optB88-vdW//rev-vdW-DF2 run on decomposition of SiH3Cl* to SiH3* + Cl* over silicon-terminated tetragonal MoSi2(112) with preadsorbed bromine (6.5 atoms/nm²), 1.24 nm² cell (remark: the same calculation in rev-vdW-DF2 missed its lab check on clean surfaces' barriers; the layer has a lower arrangement that the search missed; the barrier may be too high, as the path starts above the reactants' lowest state; the surface itself rearranges; the layer rearranges into a higher form than its reference, and a lower one may exist) finished: transition-state energy relative to the gas-phase reactant = 1.67 eV, transition-state energy relative to that on the clean surface, both referenced to the gas phase = 1.65 eV
RPBE//rev-vdW-DF2 run on H transfer to the surface (Co(CH2CHCH2)(CO)3* → Co(CH2CHCH)(CO)3* + H*) on the Si-terminated CoSi2(111) slab with a preadsorbed I layer of 6.1 atoms nm⁻², 1.49 nm² cell (remark: the barrier may be far too high, as the path may not begin at the reactant's lowest pose; the layer rearranges into a higher form than its reference, and a lower one may exist; the search may have missed a lower arrangement of the layer) finished: transition-state energy relative to the gas-phase reactant = 3.01 eV